DFT results

Zr2PdH2 (I4/mmm), (100) surface, 9.5 Å film by LDA (remark: doubtful: it includes the strain energy of another functional's geometry) => surface energy 2.03 J/m2
Cu2 Hf1(110) surface (I4/mmm), 11.5 Å thick layer by r²SCAN => surface energy 1.62 J/m2
Bi1 Cd1 Cl6 K1(11-20) surface (P312), 13.8 Å thick layer by AM05 (remark: doubtful: it includes the strain energy of another functional's geometry) => surface energy 0.19 J/m2
ordered Mg0.5Hg0.5S(010) surface (Pna21), 4.1 Å thick layer by TM (remark: doubtful: it includes the strain energy of another functional's geometry) => surface energy 0.40 J/m2
Ir1 N3 Sr3(0001) surface (P63/m), 13.1 Å thick layer by HSE06 (remark: doubtful: it includes the strain energy of another functional's geometry) => surface energy 0.72 J/m2
LiTlZnSe2 (C2/m), (010) surface, 4.1 Å film by PBEsol => surface energy 0.33 J/m2
Ni1 Pd2 Sn4(10-11) surface (R-3m), 3.6 Å thick layer by HSE06 (remark: doubtful: it includes the strain energy of another functional's geometry) => surface energy 0.79 J/m2
TiPdNiAu (I-4m2), (100) surface, 7.7 Å film by EAM (force field) => surface energy 1.40 J/m2
Ba5 Ca1(10-10) surface (P-62m), 6.4 Å thick layer by SevenNet-0 (machine-learned potential) (remark: doubtful: the cells may differ in a second way, such as a distortion that only some of them made, so their differences needn't come from the stated change) => surface energy 0.15 J/m2
Au1 Ga1 Se2(010) surface (Pna21), 12.8 Å thick layer by LDA (remark: doubtful: it includes the strain energy of another functional's geometry) => surface energy 0.28 J/m2
ordered Hf0.5Zr1.5S3(010) surface (C2/m), 10.7 Å thick layer by HSE06 (remark: doubtful: it includes the strain energy of another functional's geometry) => surface energy 0.68 J/m2
Al2GaPAs2 (Imm2), (010) surface, 5.9 Å film by PBEsol => surface energy 0.90 J/m2